Crystal; Space group; Case; Functional; Remark; Result; expt.
Ag2PbGeS4; Ama2; Br substituting for S (site 3 of 3), 12.5% Br; r²SCAN; -; "avg. dopant–NN distance (3 neighbors) 2.943 Å; ΔV_atom/V_atom 5.783 %"; -
MoTa₂(112̄0) surface; P3̄m1; 9.1 Å film; r²SCAN; -; "mean NN distance 2.709 Å; z_max − z_min of the slab's atomic positions 6.990 Å; minimum interatomic distance 2.676 Å"; -
Cd₃ZnHgSTe₄; P1; -; PET-OMat-S+D3(BJ) (machine-learned potential); -; energy of mixing ΔE_mix (reference states: HgZn₄STe₄ and HgCd₄STe₄, both in space group I4̄) 0.518 meV/atom; -
Hf₃Ge₂; P4/mbm; Li_Hf (4-fold site), 1 in 18; PBEsol; -; energy of substitution 1.19 eV; -
SbSeCl; P3m1; two-dimensional crystal, 1 layer; r2SCAN+D3(BJ); -; "mean NN distance 2.804 Å; separation of the outermost nuclei along the surface normal 3.253 Å; lattice constant a 3.984 Å"; -
Al₂Ag₂Co(1 1 0) surface; I4mm; 14.6 Å film; r2SCAN+rVV10; -; magnetic moment 0.25 μ_B/atom; -
CuFe₃Sc₂; P6₃/mmc; -; MACE-MPA-0 (machine-learned potential); -; lowest q = 0 optical phonon frequency ν_opt (minus sign if imaginary) 100.9 cm⁻¹; -
Nb₂ZrP; Cmcm; Hf_Nb, 1 in 12; r2SCAN+SOC; -; density of electronic states g(E) within roughly 0.4 eV on either side of the Fermi level 0.521 states/eV per atom; -
Co₆ScGe₄Si₂(101̄1) surface; P6/mmm; 11.2 Å film; vdW-DF3-opt2; -; calculated energy band gap 0.00 eV; -
Nb₂Sr₂O₇; C2/m; -; rMS-RPBEl; -; calculated energy band gap 4.38 eV; Nb2Sr2O7 (phase not stated): band gap = 3.9 eV (indirect, with tail to 3.4 eV, photoelectrolysis quantum efficiency)
Zn₂Sc; P6₃/mmc; neutral Sc_Zn (12-fold site), 36-atom cell, Zn-rich; vdW-DF3-opt2; doubtful: it includes the strain energy of another functional's geometry; E_f 1.74 eV; -
MgCuP; P63mc; (11-20) surface, 9.9 Å film; PBEsol; doubtful: the cells may differ in a second way, such as a distortion that only some of them made, so their differences needn't come from the stated change; γ_surf 0.92 J/m^2; -
YLaSeS(112̄0) surface; R3m; 16.1 Å film; r2SCAN+SOC; doubtful: it includes the strain energy of another functional's geometry; γ_surf 1.06 J/m^2; -
fluorite PaO₂(1 1 1) surface; -; 12.5 Å film; MS-PBEl; -; calculated energy band gap 0.00 eV; -
Pt₂ZrSe₄Te₂; P3m1; -; r2SCAN+D3(BJ); -; density of electronic states g(E) within roughly 0.4 eV on either side of the Fermi level 0.216 states/eV per atom; -
CaBaAs₂(112̄0) surface; P6̄m2; 11.8 Å film; r²SCAN; -; "mean NN distance 2.818 Å; z_max − z_min of the slab's atomic positions 9.676 Å"; -
Al₃PtTi₂; Cmmm; -; PBEsol; -; Debye temperature derived from elastic moduli 450.0 K; -
PtPd6Ag; Fm-3m; Cd substituting for Pd, 1 in 24; HSE06; -; energy of substitution -1.44 eV; -
Sb₄Te₃; R3̄m; -; PET-OMat-S (machine-learned potential); -; V/N 33.6 Å3/atom; -
Ag₃Sc₂YS₆; P31m; -; PBEsol; -; calculated energy band gap 1.50 eV; -
IrCuS₂(1 0 0) surface; P2/m; 17.7 Å film; HSE06; -; γ_surf 0.79 J/m^2; -
Co₂LuY₃Mg₃; Pm; -; r²SCAN; -; "average distance from Y to its 2 nearest neighbors 2.782 Å; average distance from Lu to its 2 nearest neighbors 2.627 Å"; -
Zn₄Ni₃; P6₃/m; -; WC; -; density of electronic states g(E) within roughly 0.4 eV on either side of the Fermi level 0.577 states/eV per atom; -
Ge₃Si; P2₁/m; -; PBEsol; -; V/N 22.0 Å3/atom; -